Computed values

r²SCAN ΔSCF gives B replacing Mg adjacent to Sc replacing Mg in magnesium oxide (Fm-3m) (charge +2, atom: O with 1 B at 1.41 Å and 4 Mg at 2.18 to 2.25 Å, 1.4 Å from the defect) (remark: such values missed their lab check) a ΔE_B(O 1s) relative to the perfect crystal of 2.68 eV, an initial-state component of the oxygen 1s XPS chemical shift, referenced to the defect-free host of 2.54 eV and a final-state term of the O 1s CLS (referenced to the defect-free bulk) of 0.14 eV.
HSE06 ΔSCF on r²SCAN+rVV10 geometries predicts that an O atom (bonded to H and Si, and to Hf of the surface; donating an H bond to O) of intact adsorbed SiMe3(OH) on hydroxyl-covered monoclinic HfO2(-111) with OH densities of 2.3 nm⁻² (terminal) and 2.3 nm⁻² (bridging) (coverage = 0.76/nm2) (remark: not checked against measurements) has a core-level O 1s binding-energy shift (relative to O bonded to H and Si in gaseous SiMe3(OH)) of -0.97 eV.
LAK ΔSCF on r²SCAN geometries gives an O atom (neighbours Ga at 1.86 Å (which has 4 O), Ga at 1.87 Å (5 O), In at 2.17 Å (6 O); 2.9 Å from the defect) at an O vacancy holding one H (charge +1; as H on metal; the missing O was bonded to 1 In, 1 Ga and 1 Zn; nearest metals Zn at 1.8 Å, In at 2.0 Å, Ga at 2.5 Å, Ga at 3.3 Å and In at 3.7 Å) in InGaZnO4 (amorphous, quench rate = 3 K/ps) (remark: not checked against measurements; a learned potential made the glass; without the cell's charged background, about 0.2 eV higher per unit of positive charge) an O 1s chemical shift in binding energy, referenced to the average of all O sites in the defect-free film of -0.06 eV.
r²SCAN ΔSCF on HSE06+D3(BJ) geometries predicts that an O atom (bonded to 3 Hf at 1.97 to 2.20 Å; 2.1 Å from the defect's centre; 3.3 Å into the amorphous HfO2 from the interface) at an O vacancy (charge 0; 4.2 Å into the amorphous HfO2 from the interface) in a stack of amorphous HfO2 on single-layer WS2 (remark: atoms' shifts narrowly missed their lab check; one small model of the interface) has an O 1s BE shift vs. the same atom without the defect of 0.37 eV.
PBEsol ΔSCF on r²SCAN+rVV10 geometries gives an O atom (bonded to 2 Si and Co of the surface) of reacted RuO4 (split into O3Ru (on Co and Si) and O (on Co and Si)) on CoSi2(111) without adsorbates, its outer trilayer consisting of one Co plane between two Si planes (coverage = 0.91/nm2) (remark: not checked against measurements; other products may be lower) a BE(O 1s) + Φ(adsorbate-free surface) − BE(O 1s, O bonded to Ru in RuO4 gas) of -3.40 eV.
r²SCAN ΔSCF on HSE06 geometries predicts that an O atom (bonded to 4 Zr at 2.19 to 2.36 Å; 4.5 Å from the defect's centre; 5.4 Å into the amorphous ZrO2 from the other interface) at an O vacancy (charge +2; 5.6 Å into the amorphous ZrO2 from the interface) in a stack of bilayer of a-ZrO2 on top of a-Al2O3 (remark: atoms' shifts narrowly missed their lab check; one small model of the interface; includes a wider rearrangement of the stack) has an O 1s BE shift vs. the same atom without the defect of 0.28 eV.
HSE06 ΔSCF gives an O atom (bonded to 2 Si at 1.63 Å with an angle of 139°; 2.1 Å from the defect's centre; 4.7 Å into the amorphous SiO2 from the interface at the N face (000-1) of GaN) at an O vacancy (charge 0; 4.1 Å into the amorphous SiO2 from the interface at the N face (000-1) of GaN) in a stack of SiO2 on polar-face GaN (remark: atoms' shifts narrowly missed their lab check; one small model of the interface) an O 1s BE shift vs. the same atom without the defect of -0.17 eV.
HSE06 ΔSCF gives an O atom (bonded to 3 Hf at 2.06 to 2.12 Å; 3.6 Å from the defect's centre; 2.0 Å into the amorphous HfO2 from the interface) at an O vacancy with added H (charge +1; at the interface) in a stack of bilayer of a-HfO2 on top of a-SiO2 (remark: atoms' shifts narrowly missed their lab check; one small model of the interface) an O 1s BE shift vs. the same atom without the defect of 0.21 eV.
r²SCAN ΔSCF gives an O atom (of a hydroxyl; neighbours Ga at 1.98 Å (which has 5 O), Zn at 1.98 Å (4 O), Zn at 2.00 Å (4 O); H at 1.019 Å; 1.02 Å from the defect) at interstitial H (charge +1; as a hydroxyl; nearest metals Zn at 2.3 Å, Ga at 2.3 Å, Zn at 2.4 Å, Ga at 2.6 Å and Ga at 2.6 Å) in amorphous ternary oxide containing gallium and zinc in a mole ratio of 1 to 1 (remark: a learned potential made the glass; without the cell's charged background, about 0.2 eV higher per unit of positive charge) an O 1s chemical shift in binding energy, referenced to the average of all O sites in the defect-free film of 1.05 eV.
HSE06 ΔSCF gives an O atom (bonded to 3 Al at 1.82 to 1.93 Å; 2.8 Å from the defect's centre; 4.6 Å into the amorphous Al2O3 from the interface) at an O vacancy (charge 0; 1.9 Å into the amorphous Al2O3 from the interface) in a stack of bixbyite In2O3(001) capped with amorphous Al2O3 (remark: atoms' shifts narrowly missed their lab check; one small model of the interface; includes this model's interface dipole) a core-level O 1s binding-energy shift (relative to the mean line inside the bixbyite In2O3 without the defect) of 1.21 eV.
PBEsol ΔSCF on r²SCAN geometries predicts that Li on Ga's site next to a vacancy of O in beta-Ga2O3 (C2/m) (charge -2, on the O site with 3 Ga at 1.84 to 1.94 Å and the Ga site with 6 O at 1.94 to 2.07 Å, atom: O with 2 Ga at 1.79 to 1.87 Å and 1 Li at 1.96 Å, 2.0 Å from the defect) (remark: such values missed their lab check) has an O 1s core-level shift relative to the same site in the perfect crystal of -1.48 eV and an O 1s core-level shift with respect to the site-averaged pristine bulk value of -1.70 eV.
HSE06 ΔSCF on r²SCAN geometries predicts that an O atom (neighbours Zn at 1.92 Å (which has 4 O), In at 2.10 Å (5 O), In at 2.25 Å (7 O)) in amorphous In-Zn oxide (In:Zn = 1:1) (defect-free, quenched sample 7) (remark: not checked against measurements; a learned potential made the glass) has an O 1s chemical shift in binding energy, referenced to the average of all O sites in the defect-free film of -0.29 eV.
HSE06 ΔSCF on r²SCAN geometries predicts that a random atom in amorphous In-Ga oxide (In:Ga = 2:1) (defect-free) (remark: not checked against measurements; a learned potential made the glass) has an O 1s XPS binding-energy shift from the element's average in the defect-free film (mean over the 7 sites 3-fold coordinated by In) of -0.50 eV, an O 1s core-level shift (CLS) from the mean O 1s binding energy of the defect-free film, averaged over the 18 sites with 3 In and 1 Ga nearest neighbours of 0.07 eV, an O 1s XPS binding-energy shift from the element's average in the defect-free film (mean over the 12 sites 4-fold coordinated by In) of -0.08 eV and an O 1s core-level shift (CLS) from the mean O 1s binding energy of the defect-free film, averaged over the 6 sites with 1 In and 2 Ga nearest neighbours of 0.17 eV.
LAK ΔSCF on r²SCAN geometries gives an O atom (neighbours Ga at 1.88 Å (which has 4 O), Ga at 2.02 Å (5 O), In at 2.29 Å (5 O), In at 2.39 Å (6 O)) in In-Ga-Zn oxide (amorphous, 3:2:1 metal atomic ratio) (melt-quench model no. 4, without defects) (remark: not checked against measurements; a learned potential made the glass) an O 1s chemical shift in binding energy, referenced to the average of all O sites in the defect-free film of 0.36 eV.
LAK ΔSCF on r²SCAN geometries gives an O atom (neighbours In at 2.10 Å (which has 5 O), In at 2.18 Å (5 O), In at 2.19 Å (3 O), In at 2.29 Å (5 O); 2.51 Å from the defect) at an O vacancy holding two H (charge 0; as two H on metals; the missing O was bonded to 4 In; nearest metals In at 2.1 Å, In at 2.2 Å, In at 2.4 Å, In at 2.9 Å and In at 3.9 Å) in amorphous In2O3 (remark: not checked against measurements; a learned potential made the glass) an O 1s chemical shift in binding energy, referenced to the average of all O sites in the defect-free film of 0.23 eV.
r²SCAN ΔSCF on r²SCAN+rVV10 geometries gives an O atom (bonded to 3 Ga of the surface) of reacted N2O (split into N2 (with no bond to the surface) and O (on Ga)) on bare GaAs(110) (coverage 0.74 per nm²) (remark: not checked against measurements; other products may be lower) an E_B(O 1s) − E_B(O 1s, O bonded to N in N2O gas) of -6.72 eV, an initial-state contribution to the oxygen 1s chemical shift from oxygen bonded to nitrogen in N2O vapour of -2.28 eV and a core-hole screening part of the O 1s CLS relative to O bonded to N in an isolated N2O molecule of -4.44 eV.
r²SCAN ΔSCF on r²SCAN+rVV10 geometries gives an O atom (in C5H5F3O2; bonded to C, and to Si of the surface; accepting an H bond from O) of reacted trifluoroacetylacetone (enol) (turned into C6H8F3O2 (with CH3 from the slab, on Si)) on α-cristobalite SiO2(101) surface with 2.4 OSi(CH3)3 and 2.4 OH groups per nm² (coverage = 0.61/nm2) (remark: not checked against measurements; one of several forms of this termination; other products may be lower) a core-level O 1s binding-energy shift (relative to O bonded to C in gaseous Htfac) of -1.01 eV, an initial-state part of the O 1s shift (relative to O bonded to C in gaseous Htfac) of -0.43 eV and a final-state (screening) part of the O 1s shift (relative to O bonded to C in gaseous Htfac) of -0.58 eV.
HSE06 ΔSCF gives an O atom (bonded to 3 Si at 1.75 to 1.86 Å; 4.3 Å from the defect's centre; 0.1 Å into the amorphous SiO2 from the Si/SiO2 interface at the channel's lower face) at an O vacancy (charge +2; 1.7 Å into the amorphous SiO2 from the SiO2/Hf0.5Zr0.5O2 interface nearest the channel's lower face) in a stack of Hf0.5Zr0.5O2-on-SiO2 dielectric stack on the (001) surface of silicon (remark: atoms' shifts narrowly missed their lab check; one small model of the interface) an O 1s BE shift vs. the same atom without the defect of 2.24 eV.
r²SCAN ΔSCF gives an O atom (neighbours Ga at 1.85 Å (which has 4 O), Zn at 2.08 Å (4 O), Zn at 2.15 Å (4 O), In at 2.17 Å (6 O); 2.29 Å from the defect) at an O vacancy holding one H (charge +1; as H on metal; the missing O was bonded to 1 Ga and 2 Zn; nearest metals Ga at 1.8 Å, Zn at 1.9 Å, Zn at 2.1 Å, Zn at 2.9 Å and Ga at 3.3 Å) in In-Ga-Zn oxide (amorphous, 2:1:3 metal atomic ratio) (remark: not checked against measurements; a learned potential made the glass; without the cell's charged background, about 0.2 eV higher per unit of positive charge) an O 1s chemical shift in binding energy, referenced to the average of all O sites in the defect-free film of 0.19 eV.
r²SCAN ΔSCF on HSE06 geometries predicts that an O atom (bonded to 1 Ga at 1.85 Å and 2 Hf at 2.00 to 2.15 Å; 0.4 Å into the amorphous HfO2 from the interface) in a stack of bilayer of a-HfO2 on top of a-In3GaZn2O8 (remark: atoms' shifts narrowly missed their lab check; one small model of the interface) has an O 1s binding energy shift relative to the average inside the amorphous HfO2 of 0.68 eV.
PBEsol ΔSCF on r²SCAN geometries predicts that F on O's site next to Ge on La's site in hexagonal La2O3 (P-3m1) (charge 0, on the O site with 4 La at 2.37 to 2.45 Å, atom: O with 1 Ge at 2.06 Å and 5 La at 2.63 to 2.90 Å, 2.1 Å from the defect) (remark: such values missed their lab check) has an O 1s core-level shift relative to the same site in the perfect crystal of 0.57 eV and an O 1s core-level shift with respect to the site-averaged pristine bulk value of 0.31 eV.
HSE06 ΔSCF on r²SCAN geometries predicts that an O atom (neighbours In at 2.08 Å (which has 6 O), In at 2.12 Å (5 O), In at 2.14 Å (5 O)) in amorphous ternary oxide containing indium and zinc in a mole ratio of 2 to 1 (melt-quench model no. 4, without defects) (remark: not checked against measurements; a learned potential made the glass) has an O 1s chemical shift in binding energy, referenced to the average of all O sites in the defect-free film of -0.66 eV.
PBEsol ΔSCF on HSE06 geometries gives an O atom (bonded to 2 Si at 1.60 Å with an angle of 157°; 3.0 Å into the amorphous SiO2 from the SiO2/HfO2 interface nearest the channel's upper face) in a stack of Si0.5Ge0.5(001) channel strained to Si with HfO2/SiO2 as gate dielectric (remark: atoms' shifts narrowly missed their lab check; one small model of the interface; the alloy is an ordered stand-in) an O 1s binding energy minus its mean inside the amorphous SiO2 on the top side of the channel of -0.06 eV, an initial-state component of the O 1s binding-energy shift, referenced to the average peak position inside the a-SiO2 on the channel's top surface of -0.18 eV and a screening contribution to the O 1s binding-energy shift, referenced to the average inside the amorphous SiO2 on top of the channel of 0.12 eV.
HSE06 ΔSCF on r²SCAN geometries predicts that an O atom (neighbours Zn at 1.93 Å (which has 4 O), Zn at 1.98 Å (4 O), Zn at 1.99 Å (4 O), In at 2.39 Å (5 O); 2.51 Å from the defect) at interstitial H (charge -1; as H on metal; nearest metals In at 1.8 Å, In at 2.1 Å, Zn at 2.2 Å, Zn at 2.4 Å and Zn at 3.2 Å) in In-Ga-Zn oxide (amorphous, 1:1:4 metal atomic ratio) (remark: not checked against measurements; a learned potential made the glass; usually not the lowest form at this charge; without the cell's charged background, about 0.2 eV higher per unit of positive charge) has an O 1s chemical shift in binding energy, referenced to the average of all O sites in the defect-free film of -0.43 eV.
r²SCAN ΔSCF on HSE06 geometries predicts that an O atom (bonded to 1 Al at 1.74 Å and 1 Zr at 1.89 Å with an angle of 126°; bonded to the added Al; 0.5 Å into the orthorhombic Hf0.5Zr0.5O2 from the interface) at an O vacancy with 2 Al in place of Hf and Zr beside it (charge -2; 1.0 Å into the orthorhombic Hf0.5Zr0.5O2 from the interface) in a stack of (100)-oriented orthorhombic Hf0.5Zr0.5O2 on amorphous SiO2 (remark: atoms' shifts narrowly missed their lab check; one small model of the interface; the alloy is an ordered stand-in) has an O 1s BE shift with respect to the mean line of pristine o-Hf0.5Zr0.5O2 of -1.13 eV.
HSE06 ΔSCF on r²SCAN geometries predicts that an O atom (of a hydroxyl; neighbours Zn at 1.99 Å (which has 4 O), Zn at 2.15 Å (4 O), Zn at 2.18 Å (5 O); H at 0.997 Å; 1.0 Å from the defect) at interstitial H (charge +1; as a hydroxyl; nearest metals Zn at 2.2 Å, Zn at 2.4 Å, Zn at 2.6 Å, Zn at 2.7 Å and In at 2.8 Å) in amorphous ternary oxide containing indium and zinc in a mole ratio of 1 to 5 (remark: a learned potential made the glass; without the cell's charged background, about 0.2 eV higher per unit of positive charge) has an O 1s chemical shift in binding energy, referenced to the average of all O sites in the defect-free film of 1.35 eV.
r²SCAN ΔSCF gives Mg replacing Hf adjacent to Y replacing Zr in ordered Hf0.5Zr0.5O2 (Pc) (polar orthorhombic phase, Hf and Zr in alternate (001) planes, charge -1, atom: O with 1 O at 1.50 Å, 1 Mg at 2.22 Å, 1 Y at 2.29 Å and 1 Zr at 2.34 Å, 2.2 Å from the defect) (remark: such values missed their lab check) an O 1s core-level shift relative to the same site in the perfect crystal of 2.26 eV, an O 1s core-level shift with respect to the site-averaged pristine bulk value of 2.04 eV, an initial-state O 1s binding-energy shift with respect to the corresponding site in the pristine crystal of 2.12 eV and a ΔE_B(O 1s) due to final-state effects (vs. the same site in the pristine host) of 0.14 eV.
LAK ΔSCF on r²SCAN geometries gives an O atom (neighbours Zn at 1.96 Å (which has 5 O), Zn at 1.99 Å (3 O), Zn at 2.00 Å (3 O), Zn at 2.00 Å (4 O); 2.54 Å from the defect) at an O vacancy holding one H (charge -1; as H on metal; the missing O was bonded to 2 Ga and 1 Zn; nearest metals Ga at 1.5 Å, Ga at 1.7 Å, Zn at 2.1 Å, Zn at 3.2 Å and Zn at 3.4 Å) in In-Ga-Zn oxide (amorphous, 1:1:2 metal atomic ratio) (remark: not checked against measurements; a learned potential made the glass; metals trap two of the electrons, and in HSE06 such forms are almost never as stable as charge +1; without the cell's charged background, about 0.2 eV higher per unit of positive charge) an O 1s chemical shift in binding energy, referenced to the average of all O sites in the defect-free film of -0.79 eV.
HSE06 ΔSCF gives an O atom (bonded to 2 Ge at 1.73 to 1.78 Å with an angle of 125°; 3.7 Å from the defect's centre; 1.7 Å into the amorphous GeO2 from the interface) at a Ge dangling bond (backed by three Ge) (charge -1; 0.3 Å into the amorphous GeO2 from the interface) in a stack of (001)Ge/GeO2 structure (model no. 2) (remark: atoms' shifts narrowly missed their lab check; one small model of the interface) an O 1s core-electron binding energy shift (ΔCEBE), zeroed at the interior average of the amorphous GeO2 film without the defect of -1.16 eV.
r²SCAN ΔSCF on r²SCAN+rVV10 geometries gives an O atom (in O2; bonded to O, and to Pt of the surface) of reacted O3 (split into O2 (on Pt) and O (on Pt)) on bare Pt(111) slab (coverage = 0.94/nm2) (remark: not checked against measurements; other products may be lower) an O 1s XPS BE shift (ref. O bonded to O in O3 gas, adsorbate-free surface WF added) of -5.40 eV, an initial-state contribution to the O 1s core-level shift relative to O bonded to O in gas-phase O3 (work function of the adsorbate-free surface added) of -0.39 eV and a screening contribution to the O 1s binding energy shift vs. O bonded to O in gaseous O3 (adsorbate-free surface work function added) of -5.01 eV.
r²SCAN ΔSCF on HSE06 geometries gives an O atom (bonded to 3 Si at 1.75 to 1.89 Å; 1.8 Å from the defect's centre; 1.4 Å into the amorphous SiO2 from the interface) at a Si dangling bond (backed by three O) (charge +1; 1.0 Å into the amorphous SiO2 from the interface) in a stack of (111)Si/SiO2 structure (model no. 2) (remark: atoms' shifts narrowly missed their lab check; one small model of the interface) an O 1s BE shift vs. the same atom without the defect of 2.37 eV.
r²SCAN ΔSCF on HSE06 geometries gives an O atom (bonded to 3 Al at 1.73 to 1.82 Å; 3.3 Å from the defect's centre; 4.1 Å into the amorphous Al2O3 from the interface) at an O vacancy with 2 N in place of 2 O beside it (charge +5; spin moment 1 μB; 0.9 Å into the amorphous Al2O3 from the interface) in a stack of bilayer of a-Al2O3 on top of a-InGaZn4O7 (remark: atoms' shifts narrowly missed their lab check; one small model of the interface; the mean of any spin-split line; includes a wider rearrangement of the stack; atoms move off their sites) an O 1s BE shift vs. the same atom without the defect of 2.53 eV.